Calculated properties

According to DD-PBE0, interstitial oxygen in amorphous In2O3 (at a site where it rests at charge 0 as a peroxide ion, with O bonded to In at 2.16 Å, In at 2.22 Å, and O bonded to In at 2.11 Å, In at 2.33 Å, In at 2.53 Å, Fermi level at the conduction band minimum, against ½O2) (remark: a learned potential made the glass; not checked against measurements, and a related check on crystals missed; one site in one model) has a formation energy (charge 0) of 0.83 eV and a formation energy (charge -2) of -0.31 eV.

According to r2SCAN+rVV10//rev-vdW-DF2, dissociation of adsorbed B2 into 2 B adatoms on the Al-terminated Al3Ti(110) surface (remark: not checked against measurements; the surface itself rearranges) has a reaction energy (each species adsorbed separately) of 2.12 eV.

According to PBEsol ΔSCF on r2SCAN+rVV10 geometries, a surface Zr atom (bonded to 6 O, and to N of the adsorbate; 1.0 Å below the adsorbate-free surface's top heavy atom; one of 3 alike) beside the adsorbed product of the step Hf(NEtMe)4 → Hf(NEtMe)3* + NEtMe* on pristine (-111) facet of m-ZrO2 (coverage 0.75 per nm²) (remark: its lab check passed, but had no case like this; its calibration, in a metal, may not carry over; the product may have lower forms; less sure for a transition metal in a compound) has a core-level Zr 3d5/2 binding energy (from the vacuum level of the adsorbate-free surface, calibrated to one measured line) of 186.33 eV.

At the DFT-r2SCAN level, amorphous Ga2O3 with one O atom replaced by Cl (at an O site originally bonded to Ga at 1.86 Å, Ga at 1.94 Å, Ga at 2.05 Å, Ga at 2.08 Å) (remark: a learned potential made the glass; not checked against measurements; one site in one model; includes a lasting rearrangement of the glass; a lower form of another sort isn't counted) shows a reaction energy of filling the O vacancy (negative if favourable) (from ½Cl2, charge 0 when empty and +1 when filled, Fermi level at the conduction band minimum) of -1.00 eV and a reaction energy of filling the O vacancy (negative if favourable) (from ½Cl2, charge +2 when empty and +1 when filled, Fermi level at the conduction band minimum) of -1.81 eV.

At the r2SCAN+rVV10 level, one Mo adatom on Mo(110) with substitutional Si at x = 0.25 in the first atomic layer (remark: the added element's arrangement is assumed) shows a distance to the nearest Si atom (at its lowest site) of 2.40 Å, a height above the clean surface's outermost atom (at its lowest site) of 1.42 Å, a Bader charge (at its lowest site) of -0.18 e and a magnitude of its Hirshfeld spin moment (at its lowest site) of 0.00 μB.

According to DFT-HSE06, Sc-doped, O-deficient tetragonal ZrO2 (P42/nmc) with Sc on 6.25% of cation sites and compensating vacancies on 1.56% of O sites (stress-free, one quasi-random Zr30Sc2O63 cell) (remark: not checked against measurements) has a shortest edge of the pseudocubic cell of 5.073 Å, a middle edge of the pseudocubic cell of 5.073 Å and a longest edge of the pseudocubic cell of 5.175 Å.

According to HSE06 ΔSCF on r2SCAN+rVV10 geometries, an O atom (in CH3O; bonded to C, and to Hf of the surface; accepting 2 H bonds from O) of reacted SiMe3(OMe) (split into C3H9Si (on O) and CH3O (on Hf)) on hydroxylated (-111) face of monoclinic-phase HfO2 bearing 2.3 terminal and 2.3 bridging OH groups per square nanometer (coverage 0.76 per nm²) (remark: its lab check passed, but had no case like this; other products may be lower) has a core-level O 1s binding energy (from the vacuum level of the adsorbate-free surface, calibrated to one measured line) of 536.05 eV and a core-level O 1s binding-energy shift (relative to the substrate's own line) of 0.85 eV.

According to DFT-r2SCAN, an O atom (bonded to 2 In and 2 Zn; 2.66 Å from the defect) at an O vacancy (charge +2; the missing O was bonded to 3 In and 1 Ga; nearest metals In at 2.0 Å, Ga at 2.2 Å, In at 2.4 Å, In at 2.8 Å and Zn at 3.5 Å) in low-density non-crystalline InGaZnO4 (mass density 4.75 g/cm³) (remark: not checked against measurements; a learned potential made the glass; without the cell's charged background, about 0.2 eV higher per unit of positive charge; with the core hole its sign may differ) has an initial-state O 1s binding-energy shift (relative to its element's mean in the defect-free film) of 0.45 eV and an initial-state O 1s binding-energy shift (relative to the same atom without the defect) of 0.20 eV.

According to r2SCAN+rVV10, GaEt3 adsorbed on bare NiSi(010), in the setting Pnma, whose b is the shortest axis (coverage 0.89 per nm², intact) (remark: partly dissociated, with a bond stretched by over 18%; the thin slab distorts; the surface is metastable, as it has a lower form; at best metastable, as a reacted form is lower in r2SCAN+rVV10) has a net Bader charge on the adsorbate of -0.09 e and a work function change on adsorption of -0.47 eV.

According to RPBE on r2SCAN+rVV10 geometries, a single Na adatom on free-standing monolayer h-BN with one B monovacancy under 6% biaxial tensile strain (remark: not checked against measurements; leaving the opening costs more) has a barrier to pass through the sheet from where it lands of 1.78 eV.

According to DD-PBE0 on HSE06 geometries, a vacant Si site paired with a vacant C site (Va_Si–Va_C) in 3C-silicon carbide (F-43m, #216) (3C polytype, charge +1, spin 3/2, about C3v symmetry, nucleus: C with 4 Si at 1.88 to 1.89 Å, 2.92 Å from the atom with the most spin, mean of 6 alike) (remark: a state with opposed spins is lower; not HSE06's ground state) has an isotropic ¹³C hyperfine coupling a of 5.58 MHz, an axial ¹³C hyperfine coupling b (A∥ = a + 2b) of 1.62 MHz and a net spin on the atom (in its Voronoi cell) of 0.043 electrons.

At the transition-state theory on rev-vdW-DF2//r2SCAN+rVV10 level, the reaction C2H5* → H* + C2H4(g) (β-hydride elimination; the group's β H atom goes to a surface Ga atom that is two bonds from its site) at two bonded surface atoms (Ga-C2H5 and bare As) on otherwise clean GaAs(111)A-2×2 (1.66 nm² cell) (remark: not checked against measurements) shows a log10 of the rate constant of crossing the barrier in s⁻¹ (400 °C) of 1.6, a log10 of the rate constant of crossing the barrier in s⁻¹ (550 °C) of 3.6 and a log10 of the rate constant of crossing the barrier in s⁻¹ (700 °C) of 5.1.

At the DD-r2SCAN level, an O self-interstitial paired with a P-for-Si substitution (O_i–P_Si) in alpha-quartz silica (P3_221, #154) (in its lowest form at each charge) (remark: not checked against measurements) shows a relaxation volume (charge 0) of 5.4 Å³.

According to transition-state theory on r2SCAN+rVV10, Mo(CO)6 adsorbed on β-Si3N4(0001) with 6.0 OH and 6.0 NH per nm² (1.50 nm² cell, gas at 10 Pa) (remark: not checked against measurements; the slab has a lower form) has a log10 of the equilibrium fractional coverage by the intact molecule, ignoring reactions (250 °C) of -7.8.

At the DFT-r2SCAN level, an O atom (bonded to 2 Ga and 1 Zn; 2.58 Å from the defect) at an O vacancy holding two H (charge 0; as two H on metals; the missing O was bonded to 2 In, 1 Ga and 1 Zn; nearest metals In at 1.6 Å, Ga at 1.8 Å, Zn at 2.7 Å, In at 3.3 Å and Ga at 3.8 Å) in amorphous In-Ga-Zn-O (In:Ga:Zn = 1:3:2) (remark: not checked against measurements; a learned potential made the glass; the structure isn't a minimum in HSE06; includes a lasting rearrangement of the glass; with the core hole its sign may differ) shows an initial-state O 1s binding-energy shift (relative to its element's mean in the defect-free film) of -0.07 eV and an initial-state O 1s binding-energy shift (relative to the same atom without the defect) of 0.31 eV.

At the HSE06 on r2SCAN geometries level, Zn_i in amorphous InGaZnO4 (charge +2, Fermi level at mid-gap, mean over cells' lowest sites) (remark: not checked against measurements; a learned potential made the glass) shows a solution energy (against a free Zn atom) of -4.23 eV.

At the r2SCAN+rVV10//rev-vdW-DF2 level, the reaction Ni(dmap)* → Ni(CH3N(CH3)CH2C(CH3)O)* + H* on Ni-terminated δ-Ni2Si(100) (axes b < a < c) (dmap: 1-dimethylamino-2-propoxide) (remark: the same calculation in rev-vdW-DF2 missed its lab check) shows an activation barrier from the adsorbed reactant of 0.79 eV.

According to PBE0-D3(BJ)/SMD//B3LYP-D4, the scission of the Si-N bond of Si(NH2)(OH)2-NHSiH3 (a Si3N4 model cluster) by HF2⁻ in aqueous solution (3 further explicit waters, etchant at 1 mol/L, associative path) (remark: this method missed its lab check; probably overstates the barrier, as another protonated group would leave first; ωB97M-V's Si-N barriers are far below those from measured etch rates) has a Gibbs energy barrier at 25 °C (largest rise from the reactants or any minimum reached first) of 53.6 kJ/mol and a log10 of the Eyring rate per bond in s⁻¹ (25 °C, 1 mol/L of etchant) of 3.4.

At the RPBE level, a Ta-for-Al substitution (Ta_Al) in B2 ruthenium aluminide (remark: not checked against measurements) shows an isotropic principal value of the elastic dipole (positive if it expands the crystal) of 6.2 eV.

According to ωB97M-V//ωB97X-D3(BJ), gaseous SiCl3CH2 (remark: not checked against measurements) has an adiabatic electron affinity of 2.19 eV.

At the PBE0-D3(BJ) level, the gas-phase reaction CH3CH2CH3 → CH3CHCH3 + H (remark: not checked against measurements) shows a reaction enthalpy at 298 K of 391.8 kJ/mol and a reaction entropy at 298 K and 1 bar of 133 J/(mol K).

At the r2SCAN+rVV10 level, the reaction O(g) → O(surface) on initially bare Pt(111), after adsorbing 3.7 O per nm² (0.80 nm² cell) (remark: this method missed its lab check; r2SCAN+rVV10's magnetism here may be an artefact) shows a mean reaction energy (from zero up to this coverage) of -4.18 eV.

According to B2GP-PLYP-D3(BJ)//ωB97X-D3(BJ), the gas-phase ion-pair formation e⁻ + PEt3 → PEt2⁻ + C2H5⁺ + e⁻ (remark: not checked against measurements) has a thermochemical threshold energy at 0 K of 10.32 eV.

At the DFT (LDA) level, wurtzite Al0.75Sc0.25N with Mg on 8.33% of the cation sites and Si on 8.33% of the cation sites (stress-free, one quasi-random Al28Sc12Si4Mg4N48 cell) shows a static permittivity perpendicular to c (at fixed strain) of 9.60 and a static permittivity along c (at fixed strain) of 13.26.